F5 In4 Li1 in I4/m, #87; r2SCAN; formation energy per atom: -2.06 eV/atom
PdH in R3m; r2SCAN; resistivity ρ at 300 K: 29.5 μΩ cm
Cs1 In1 Sn2 Te6 in P1, #1; r2SCAN; D_calc: 5.03 g cm⁻³; formation energy ΔE_cp relative to the most competing phases: -19 meV/atom; cohesive energy per atom: 2.82 eV/atom
BaFe₂As₂ (barium iron arsenide) in I4/mmm, #139; r2SCAN; site magnetic moment (max.): 2.91 μB; saturation magnetization: 0.00 T; magnitude of the spin polarization at the Fermi level: 0.0 %; energetic preference for ferromagnetism over the lowest-lying alternative ordering: -279 meV per magnetic atom [lab value: ordered moment 0.87 μB (for Fe)]
Be1 Cu2 Zn1 in P4/mmm, #123; r2SCAN; formation energy per atom: -0.11 eV/atom
Ba3 Li4 N6 Si2 in C2/m, #12; r2SCAN; D_calc: 4.79 g cm⁻³; formation energy ΔE_cp relative to the most competing phases: 20 meV/atom; cohesive energy per atom: 4.34 eV/atom
In2 Se2 Te1 in Cm, #8; r²SCAN+rVV10; m*_DOS,e: 0.119 m₀; smallest principal value of the conduction-band effective mass tensor: 0.118 m₀; effective electron mass m_n* in the direction of largest mass: 0.14 m₀; energy of the next band above the CBM at the same k-point, relative to the CBM: 1.22 eV; DOS effective mass m_d* for holes: 4.69 m₀; m_h* along the lightest direction: 0.987 m₀
CeCoSi3 in I4mm; r2SCAN; formation energy per atom: -0.65 eV/atom
Ba1 Sb4 Sn3 in Pm-3m, #221, wavelength: 800, thickness: 10; PBEsol; chroma √(a*² + b*²): 3; solar absorptance of a flat surface: 18 %; visible light transmittance of a film 10 nm thick: 25 %; spectral width of the hyperbolic region: 0.00 eV; reflectance difference between polarizations at 800 nm: 0 points
Zr2Te3Br in P3m1; rev-vdW-DF2; formation energy per atom: -0.97 eV/atom
sulvanite-type copper tantalum selenide; r2SCAN; formation energy per atom: -0.60 eV/atom
C3 Nb2 Sc2 in R-3m, #166; r²SCAN+rVV10; net magnetization: 0.00 μ_B/atom